Mn$_3$Mg$_2$O$_8$ (P6$_3$mc) by BEEF-vdW => largest local spin magnetic moment μ$_{spin}$ 2.801 μB
ordered Mg$_{0.75}$Hg$_{0.25}$Te (P-43m) by PBEsol+D3 (remark: doubtful: it includes the strain energy of another functional's geometry) => HgTe–MgTe mixing energy (F-43m endmembers as reference) 9.491 meV atom⁻¹
Al$_2$CuIr (P-6m2), lattice fixed to that of NiCuAl$_2$ by r2SCAN+rVV10 => density of states N(E) averaged over approximately E$_F$ ± 0.2 eV 0.457 states/eV per atom, intraband plasma frequency ω$_p$ (isotropic average) 6.960 eV, intraband plasma energy for polarisation parallel to the basal plane 6.041 eV, c-axis unscreened plasma energy 8.505 eV, product of resistivity and electron mean free path, averaged over directions 8.374 10⁻¹⁶ Ω m², in-plane ρλ product 9.551 10⁻¹⁶ Ω m²
AlIn$_4$AgSe$_8$ (P-42m) by MS2 (remark: doubtful: it includes the strain energy of another functional's geometry) => formation energy from the elements -0.6 eV per atom
AuAg$_2$Li$_3$F$_6$ (C2/m) by HISS+SOC => calculated E$_{gap}$ 3.9 eV
PtPdRhZr (Pmmm) by RPA@r2SCAN => formation energy from the elements -0.9 eV per atom
Ir$_2$NbCd (P4/mmm) by HSE06 => elastic constant C$_{13}$ 156.9 GPa, elastic constant C$_{33}$ 271.6 GPa, elastic constant C$_{44}$ 85.96 GPa, isotropic Poisson ratio (VRH) 0.327, longitudinal sound speed in the polycrystalline material 4.308 km/s, S-wave velocity of the polycrystalline material 2.187 km/s
Ru$_2$ZrHfSb$_2$ (P-4m2) by LDA => density of states N(E) averaged over approximately E$_F$ ± 0.2 eV 1.340 states/eV per atom